LiLa3SiS7(10-10) surface in P6_3, hexagonal, against: water by band alignment in G0W0 (on r2SCAN's bands) (remark: about 1.1 eV less on a face of like energy) -> IP (G0W0) 6.72 eV, G0W0 electron affinity 3.49 eV, O₂/H₂O redox energy at pH 7 relative to the G0W0 quasiparticle VBM 1.47 eV